BaAl4 (I4/mmm) by DFT (PBEsol) → formation energy per atom -0.25 eV per atom [experiment: formation enthalpy = -28 kcal/mol (298 K)]
ScBeB (P6_3/mmc, No. 194) by DFT (r2SCAN) → formation energy per atom -0.40 eV per atom